DFT results

monoclinic CaBe(CO3)2 (C2) by G0W0 from r²SCAN → calculated difference between the direct and fundamental G0W0 band gaps without excitonic effects 0.18 eV
rhombohedral Ba3V2O8 (barium orthovanadate) (R-3m) by G0W0 from r²SCAN → calculated difference between the direct and fundamental G0W0 band gaps without excitonic effects 0.19 eV
rutile germanium(IV) oxide by G0W0 from r²SCAN → calculated difference between the direct and fundamental G0W0 band gaps without excitonic effects 0.00 eV
triclinic C26H22O2N6S16 (P-1) by G0W0 from r²SCAN → calculated difference between the direct and fundamental G0W0 band gaps without excitonic effects 0.35 eV
orthorhombic Li2SiO3 (dilithium metasilicate) (Cmc2_1) by G0W0 from r²SCAN → calculated difference between the direct and fundamental G0W0 band gaps without excitonic effects 0.36 eV
orthorhombic SrB4O7 (strontium tetraborate) (Pnma) by G0W0 from r²SCAN → calculated difference between the direct and fundamental G0W0 band gaps without excitonic effects 0.22 eV
cubic Zn4B6O13 (I-43m) by G0W0 from r²SCAN → calculated difference between the direct and fundamental G0W0 band gaps without excitonic effects 0.19 eV
LiScGeS4 (Pnma) by G0W0 from r²SCAN → calculated difference between the direct and fundamental G0W0 band gaps without excitonic effects 0.16 eV
palmierite-type Ba3Nb2O8 by G0W0 from r²SCAN → calculated difference between the direct and fundamental G0W0 band gaps without excitonic effects 0.09 eV
cubic Cd2Sb2O7 (cadmium pyroantimonate) (Fd-3m) by G0W0 from r²SCAN → calculated difference between the direct and fundamental G0W0 band gaps without excitonic effects 0.14 eV
orthorhombic Ag2GeS3 (Cmc2_1) by G0W0 from r²SCAN → calculated difference between the direct and fundamental G0W0 band gaps without excitonic effects 0.12 eV
SiO2 (Ia-3) by G0W0 from r²SCAN → calculated difference between the direct and fundamental G0W0 band gaps without excitonic effects 0.10 eV